Simulation summary

Sn$_{2}$S$_{2}$SeTe (P3m1, No. 156), under uniaxial strain of +1% in the [1$\bar{1}$00] direction, other dimensions fixed
functional: rVV10
lowest optical phonon at the zone centre (negative if imaginary): 23.69 cm⁻¹

Li$_{2}$HfCl$_{6}$ (R$\bar{3}$, No. 148), -2% [11$\bar{2}$0] uniaxial strain
functional: optB88-vdW
energy relative to the unstrained cell: 1.348 meV/atom
uniaxial stress, positive in tension: -0.996 GPa

YRh2Sn (I4/mmm), +4.5% shear strain between [110] and [001]
functional: GGA-PBEsol
remark: without LO-TO splitting
highest zone-center phonon frequency: 213 cm⁻¹

Al2B3P4Sb (R3m)
functional: PET-OMAD-S (machine-learned potential)
remark: without LO-TO splitting
highest zone-center phonon frequency: 742 cm⁻¹

SrCuIn$_{2}$Ge (I4mm, No. 107)
functional: SevenNet-l3i5 (machine-learned potential)
bulk modulus: 48 GPa

BeZn$_{4}$S$_{4}$Te (R3m, No. 160)
functional: MACE-MPA-0 (machine-learned potential)
remark: without LO-TO splitting
highest zone-center phonon frequency: 536 cm⁻¹

ZnVO$_{3}$ (Cmcm, No. 63)
functional: GGA-PBEsol
volume: 14 Å³ per atom

V$_{8}$Pt (I4/mmm, No. 139)
functional: MACE-MPA-0 (machine-learned potential)
remark: without LO-TO splitting
highest zone-center phonon frequency: 281 cm⁻¹

Y$_{6}$NbS$_{12}$ (R$\bar{3}$, No. 148)
functional: r²SCAN
density of states within about 0.4 eV of the Fermi level: 0.491 states/eV per atom

TaRu$_{5}$ (Cmmm, No. 65)
functional: GGA-PBEsol
volume: 14 Å³ per atom

CsCuI$_{2}$ (P4/nmm, No. 129)
functional: r²SCAN
mean electron effective mass: 0.43 electron masses

WMoRh$_{6}$ (P$\bar{6}$m2, No. 187)
functional: GGA-PBEsol
formation energy: -0.3 eV per atom